{"formula": "bare β-Si3N4(0001)", "case": "surface N atom (bonded to 2 Si, and to Ti of the adsorbate; 0.3 Å below the adsorbate-free surface's top heavy atom; N-Si 1.68 to 1.72 Å, N-adsorbate Ti 2.34 Å) beside reacted Ti(NMe2)4 (split into C6H18N3Ti (on N and Si) and C2H6N (on Si)), coverage 0.67 per nm²", "xc": "r2SCAN on r2SCAN+rVV10 geometries", "remark": "the surface is metastable, as it has a lower form; other products may be lower", "Q_Bader of N (ground state) [e]": -2.14, "N Bader charge (core-hole state, incl. hole charge) [e]": -1.64}
{"formula": "amorphous InGaZnO4 bearing 6.9 OH groups per square nanometer", "case": "N atom (in C4H12N2Zr; bonded to 2 C and Zr) of the adsorbed product of the step O-H* + O-Zr(NMe2)3* → (O)2Zr(NMe2)2* + HNMe2 (earlier: Zr(NMe2)4 binds at O-H and loses NMe2 as HNMe2), coverage = 0.86/nm2", "xc": "r2SCAN on r2SCAN+rVV10 geometries", "remark": "one small patch, and a learned potential made the glass; the surface is metastable, as it has a lower form; the product may have lower forms", "Q_Bader of N (ground state) [e]": -1.31, "N Bader charge (core-hole state, incl. hole charge) [e]": -1.21, "core-hole-induced increase in the adsorbate's Bader electron count (overestimates CT)": 0.26}
{"formula": "bare Si(100), with buckled dimers (p(2×2))", "case": "N atom (bonded to 2 H and C, and to Si of the surface) of intact adsorbed EtNH2, coverage 0.85 per nm²", "xc": "r2SCAN on r2SCAN+rVV10 geometries", "Q_Bader of N (ground state) [e]": -1.37, "N Bader charge (core-hole state, incl. hole charge) [e]": -1.52, "core-hole-induced increase in the adsorbate's Bader electron count (overestimates CT)": 0.25}
{"formula": "clean NiSi(010) surface (indexed in Pnma with b as the shortest axis)", "case": "N atom (bonded to C and W) of intact adsorbed W(NtBu)2(NMe2)2, coverage = 0.44/nm2", "xc": "r2SCAN on r2SCAN+rVV10 geometries", "remark": "the thin slab distorts; the surface is metastable, as it has a lower form; partly dissociated, with a bond stretched by over 18%", "Q_Bader of N (ground state) [e]": -1.12, "N Bader charge (core-hole state, incl. hole charge) [e]": -1.11, "core-hole-induced increase in the adsorbate's Bader electron count (overestimates CT)": 0.92}